Si3N4/GaN stack with interfaces on the polar GaN faces, Ga atom (bonded to 3 N at 1.87 to 1.88 Å and 1 H at 1.93 Å; bonded to the added H; 3.3 Å into the GaN from the interface at the N face (000-1) of GaN) at interstitial H (charge +1; 5.2 Å into the GaN from the interface at the N face (000-1) of GaN) in a stack by hybrid DFT (HSE06) (remark: one small model of the interface) => IAO-derived net atomic charge q(Ga) in the ground state 0.87 e